Simulation summary

OH-covered m-HfO2(-111) (terminal hydroxyls: 2.3 nm⁻², bridging hydroxyls: 2.3 nm⁻²), HfCl4 adsorbed on a full inhibitor layer of (dimethylamino)trimethylsilane (bound by SiMe3(NMe2) + H* → SiC3H9* + C2H7N; 3.1 per nm²), less one molecule per cell,, in-plane cell area 1.31 nm², pressure of the gas 10 Pa by transition-state theory on optB88-vdW//r2SCAN+rVV10 (remark: not checked against measurements; the reference layer relaxed to a lower form; with estimated vibrations) => common logarithm of the fraction of sites occupied by the intact molecule at equilibrium at 250 °C, disregarding reactions 0.0
OH-terminated a-MoO3 (4.1 OH/nm²) as a model for molybdenum native oxide, tetrakis(dimethylamido)hafnium adsorbed on a full inhibitor layer of bis(dimethylamino)dimethylsilane (bound by SiMe2(NMe2)2 + H* → SiC4H12N* + C2H7N; 2.0 per nm²), in-plane cell area 1.46 nm², pressure of the gas 10 Pa by transition-state theory on HSE06-D3(BJ)//r2SCAN+rVV10 (remark: not checked against measurements; one patch of a glass that a learned potential made; with estimated vibrations) => common logarithm of the fraction of sites occupied by the intact molecule at equilibrium at 250 °C, disregarding reactions -5.9
clean W(110), dicarbonyl(methylcyclopentadienyl)(nitrosyl)molybdenum adsorbed on a full inhibitor layer of aniline (bound by aniline → C6H6N* + ½ H2; 2.7 per nm²), less one molecule per cell,, in-plane cell area 1.48 nm², pressure of the gas 10 Pa by transition-state theory on optB88-vdW//r2SCAN+rVV10 (remark: not checked against measurements; with estimated vibrations) => common logarithm of the fraction of sites occupied by the intact molecule at equilibrium at 250 °C, disregarding reactions -6.5
clean Ru(10-10), MoCl5 adsorbed on a full inhibitor layer of aniline (bound by aniline → C6H6N* + ½ H2; 3.3 per nm²), less one molecule per cell,, in-plane cell area 0.92 nm², pressure of the gas 10 Pa by transition-state theory on rev-vdW-DF2//r2SCAN+rVV10 (remark: not checked against measurements; its electronic state is in doubt; r2SCAN+rVV10's magnetism here may be an artefact; with estimated vibrations) => common logarithm of the fraction of sites occupied by the intact molecule at equilibrium at 400 °C, disregarding reactions 0.0